Simulation summary

[PBEsol+DMFT] Ba2YCu4O8 [Cmmm], Co-on-Cu substitution (Co_Cu) (site 1 of 2), 12.5% Co-doped: largest persistent d-electron local moment in the paramagnet = 2.058 μB, largest equal-time local magnetic moment of any d shell = 2.232 μB